DFT results

formula, symmetry, functional, computed excess of the least direct gap over the band gap by DD-RSH-CAM [eV]
SrTaOF5, Pmmn, DD-RSH-CAM with spin-orbit coupling, 0.00